Computed values

At the r2SCAN + SOC level, Na2AgPaBr8 (P2/m) shows a valence-band spin splitting Δv of 0.00 meV, a valence-band spin-splitting strength αv of 0.00 eV Å, a spin-orbit-induced spin splitting in the conduction band of 0.00 meV and a linear spin-splitting coefficient of the conduction band of 0.00 eV Å.
At the r2SCAN + SOC level, Rb₂KReO₄ (No. 82) shows a valence-band spin splitting Δv of 3 meV, a spin-orbit-induced spin splitting in the conduction band of 31 meV and a linear spin-splitting coefficient of the conduction band of 0.24 eV Å.
According to r2SCAN + SOC, LiMoO₂(AsO₄) (No. 4) has a valence-band spin splitting Δv of 0.00 meV and a spin-orbit-induced spin splitting in the conduction band of 0.00 meV.
At the r2SCAN + SOC level, yttrium dititanate (Y₂Ti₂O₇) (No. 12) shows a valence-band spin splitting Δv of 0.00 meV, a valence-band spin-splitting strength αv of 0.00 eV Å, a spin-orbit-induced spin splitting in the conduction band of 0.00 meV and a linear spin-splitting coefficient of the conduction band of 0.00 eV Å.
According to r2SCAN + SOC, Sr₄ZrTi₃O₁₂ (No. 123) has a valence-band spin splitting Δv of 0.00 meV, a valence-band spin-splitting strength αv of 0.00 eV Å, a spin-orbit-induced spin splitting in the conduction band of 0.00 meV and a linear spin-splitting coefficient of the conduction band of 0.00 eV Å.
At the r2SCAN + SOC level, CdUO2(TeO3)2 (C2/m) shows a valence-band spin splitting Δv of 0.00 meV, a valence-band spin-splitting strength αv of 0.00 eV Å, a spin-orbit-induced spin splitting in the conduction band of 0.00 meV and a linear spin-splitting coefficient of the conduction band of 0.00 eV Å.
According to r2SCAN + SOC, CsMgSbS₃ (No. 11) has a valence-band spin splitting Δv of 0.00 meV, a valence-band spin-splitting strength αv of 0.00 eV Å, a spin-orbit-induced spin splitting in the conduction band of 0.00 meV and a linear spin-splitting coefficient of the conduction band of 0.00 eV Å.
At the r2SCAN + SOC level, Sn₂TeS (No. 26) shows a valence-band spin splitting Δv of 10 meV, a valence-band spin-splitting strength αv of 0.35 eV Å, a spin-orbit-induced spin splitting in the conduction band of 14 meV and a linear spin-splitting coefficient of the conduction band of 0.46 eV Å.
According to r2SCAN + SOC, RbCuH₂F₈ (No. 12) has a valence-band spin splitting Δv of 0.00 meV, a valence-band spin-splitting strength αv of 0.00 eV Å, a spin-orbit-induced spin splitting in the conduction band of 0.00 meV and a linear spin-splitting coefficient of the conduction band of 0.00 eV Å.
According to r2SCAN + SOC, K₂Na₄BiSb (No. 187) has a valence-band spin splitting Δv of 0.00 meV and a spin-orbit-induced spin splitting in the conduction band of 0.00 meV.
At the r2SCAN + SOC level, NbClF₈ (No. 54) shows a valence-band spin splitting Δv of 0.00 meV, a valence-band spin-splitting strength αv of 0.00 eV Å, a spin-orbit-induced spin splitting in the conduction band of 0.00 meV and a linear spin-splitting coefficient of the conduction band of 0.00 eV Å.
At the r2SCAN + SOC level, LiAc₂TaS₆ (No. 148) shows a valence-band spin splitting Δv of 0.00 meV, a valence-band spin-splitting strength αv of 0.00 eV Å, a spin-orbit-induced spin splitting in the conduction band of 0.00 meV and a linear spin-splitting coefficient of the conduction band of 0.00 eV Å.
According to r2SCAN + SOC, RbK₅Br₆ (No. 12) has a valence-band spin splitting Δv of 0.00 meV, a valence-band spin-splitting strength αv of 0.00 eV Å, a spin-orbit-induced spin splitting in the conduction band of 0.00 meV and a linear spin-splitting coefficient of the conduction band of 0.00 eV Å.
According to r2SCAN + SOC, Ca(BC₄N₄)₂·3H₂O (No. 2) has a valence-band spin splitting Δv of 0.00 meV, a valence-band spin-splitting strength αv of 0.00 eV Å, a spin-orbit-induced spin splitting in the conduction band of 0.00 meV and a linear spin-splitting coefficient of the conduction band of 0.00 eV Å.
At the r2SCAN + SOC level, Pb₃CdSe₄ (No. 166) shows a valence-band spin splitting Δv of 0.00 meV, a valence-band spin-splitting strength αv of 0.00 eV Å, a spin-orbit-induced spin splitting in the conduction band of 0.00 meV and a linear spin-splitting coefficient of the conduction band of 0.00 eV Å.
At the r2SCAN + SOC level, Ba2TiNbS6 (R-3m) shows a valence-band spin splitting Δv of 0.00 meV, a valence-band spin-splitting strength αv of 0.00 eV Å, a CB split-off energy of 0.057 eV, a spin-orbit-induced spin splitting in the conduction band of 0.00 meV and a linear spin-splitting coefficient of the conduction band of 0.00 eV Å.
At the r2SCAN + SOC level, Na₃LiPt₂O₆ (No. 12) shows a valence-band spin splitting Δv of 0.00 meV, a valence-band spin-splitting strength αv of 0.00 eV Å, a spin-orbit-induced spin splitting in the conduction band of 0.00 meV and a linear spin-splitting coefficient of the conduction band of 0.00 eV Å.
At the r2SCAN + SOC level, KNbWO₆ (No. 46) shows a valence-band spin splitting Δv of 3 meV and a spin-orbit-induced spin splitting in the conduction band of 180 meV.
According to r2SCAN + SOC, rubidium bismuth double molybdate (RbBiMo₂O₈) (No. 14) has a valence-band spin splitting Δv of 0.00 meV, a valence-band spin-splitting strength αv of 0.00 eV Å, a spin-orbit-induced spin splitting in the conduction band of 0.00 meV and a linear spin-splitting coefficient of the conduction band of 0.00 eV Å.
At the r2SCAN + SOC level, Ag₆TaNbTe₈ (No. 115) shows a valence-band spin splitting Δv of 3 meV and a spin-orbit-induced spin splitting in the conduction band of 0.00 meV.
According to r2SCAN + SOC, silver aluminium diselenide (AgAlSe₂) (No. 84) has a valence-band spin splitting Δv of 0.00 meV, a valence-band spin-splitting strength αv of 0.00 eV Å, a spin-orbit-induced spin splitting in the conduction band of 0.00 meV and a linear spin-splitting coefficient of the conduction band of 0.00 eV Å.
According to r2SCAN + SOC, La₂GaSbO₇ (No. 74) has a valence-band spin splitting Δv of 0.00 meV, a valence-band spin-splitting strength αv of 0.00 eV Å, a spin-orbit-induced spin splitting in the conduction band of 0.00 meV and a linear spin-splitting coefficient of the conduction band of 0.00 eV Å.
At the r2SCAN + SOC level, RbPb₂P₅O₁₅ (No. 7) shows a valence-band spin splitting Δv of 0.00 meV, a spin-orbit-induced spin splitting in the conduction band of 11 meV and a linear spin-splitting coefficient of the conduction band of 0.18 eV Å.
At the r2SCAN + SOC level, C₈H₁₂N₂O₃ (No. 4) shows a valence-band spin splitting Δv of 0.00 meV and a spin-orbit-induced spin splitting in the conduction band of 0.00 meV.